Calculated properties

CaMg2H6 [P4/mmm], +1.6% biaxial strain in the (110) plane
functional: GGA-PBEsol
volume: 12 Å³ per atom